First-principles data

At the r2SCAN level, the (0001) surface of Ta2CAs2 (P-3m1) shows a surface energy of 0.1 J/m2.

According to r2SCAN+rVV10, the (110) surface of RhBi4 (Fddd) has a surface energy of 0.4 J/m2.

At the r2SCAN level, the (111) surface of Ti2MoSi (F-43m) shows a surface energy of 1.9 J/m2.

According to r2SCAN, the (110) surface of KBaHfWO6 (F-43m) has a surface energy of 1.6 J/m2.